compound	system	functional	remark	result
(100)-oriented Si0.5Ge0.5 in the 2×1 dimer reconstruction with one chemisorbed H at every dimer atom	Hf atom (in Cl3Hf; bonded to 3 Cl, and to Si of the surface) of the adsorbed product of the step Si-H* + HfCl4 → Si-HfCl3* + HCl, adsorbate coverage of 0.82 per nm²	r2SCAN ΔSCF on r2SCAN+rVV10 geometries	not checked against measurements; one random arrangement of the alloy; the product may have lower forms; less sure for a transition metal in a compound	initial-state component of the Hf 4f7/2 binding energy shift with respect to Hf coordinated by 4 Cl atoms in gaseous HfCl4 -0.51 eV
bare GaAs(110) surface	Hf atom (bonded to 4 Cl, and to 2 As and Ga of the surface) of intact adsorbed HfCl4, adsorbate coverage of 0.74 per nm²	r2SCAN ΔSCF on r2SCAN+rVV10 geometries	not checked against measurements; less sure for a transition metal in a compound	initial-state component of the Hf 4f7/2 binding energy shift with respect to Hf coordinated by 4 Cl atoms in gaseous HfCl4 -0.05 eV
2×1-reconstructed Si(100) slab with both atoms of every dimer singly Cl-terminated	Hf atom (bonded to 4 F, and to 2 Cl of the surface) of intact adsorbed HfF4, adsorbate coverage of 0.85 per nm²	r2SCAN ΔSCF on r2SCAN+rVV10 geometries	not checked against measurements; at best metastable, as a reacted form is lower; less sure for a transition metal in a compound	initial-state component of the Hf 4f7/2 binding energy shift with respect to Hf coordinated by 4 F atoms in gaseous HfF4 -0.36 eV
bare (0001) face of beta-Si3N4	Hf atom (bonded to 4 Cl, and to 3 N of the surface) of intact adsorbed HfCl4, adsorbate coverage of 0.67 per nm²	r2SCAN ΔSCF on r2SCAN+rVV10 geometries	not checked against measurements; the surface is metastable, as it has a lower form; partly dissociated, with a bond stretched by over 18%; less sure for a transition metal in a compound	initial-state component of the Hf 4f7/2 binding energy shift with respect to Hf coordinated by 4 Cl atoms in gaseous HfCl4 -0.14 eV